Computed values

rhombohedral TiSn3S7Se [R3m, no. 160], Al_Sn defect, substituted fraction x = 1/6 by MACE-MPA-0 (machine-learned potential) → substitution energy E_sub -0.88 eV
trigonal NiCu5 [P-3m1, no. 164], (10-10)-oriented surface, 8.7 Å slab by HISS (remark: doubtful) → workfunction 4.26 eV